Crystal, Case, Theory, Remark, Result
clean bixbyite In₂O₃(111) surface, "Cl atom (bonded to 2 In of the surface) of reacted SiH2Cl2 (split into ClH2Si (on O) and Cl (on In)), coverage 0.56 per nm²", PBEsol ΔSCF on r2SCAN+rVV10 geometries, not checked against measurements; other products may be lower, Cl 2p3/2 BE shift (reference: Cl attached to Si in SiH₂Cl₂ vapor) -3.05 eV
aluminium nitride (AlN), "complex formed by Si replacing Al and the N vacancy (Si_Al–V_N), charge -3, spin 1/2, about Cs symmetry, nucleus: Al with 4 N at 1.81 to 1.93 Å, 3.24 Å from the atom with the most spin, mean of 2 alike", r2SCAN on HSE06 geometries, -, aluminum-27 nuclear quadrupole coupling eQV_zz/h -9.14 MHz; Voronoi atomic spin population ρ -0.001 electrons